Simulation summary

Task: estimate the LAK ΔSCF on r2SCAN geometries result for an In atom (neighbours O at 2.16, 2.19, 2.20, 2.21 and 2.24 Å; H at 1.89 Å; nearest metal Ga at 3.09 Å; 1.89 Å from the defect) at interstitial H (charge -1; as H on metal; nearest metals In at 1.9 Å, In at 2.0 Å, Ga at 2.7 Å, Ga at 2.8 Å and Zn at 3.0 Å) in amorphous InGaZnO4 (cooled at 3 K/ps) (remark: not checked against measurements; a learned potential made the glass; usually not the lowest form at this charge; without the cell's charged background, about 0.2 eV higher per unit of positive charge).
Answer: core-level In 3d binding-energy shift (relative to its element's mean in the defect-free film) -0.22 eV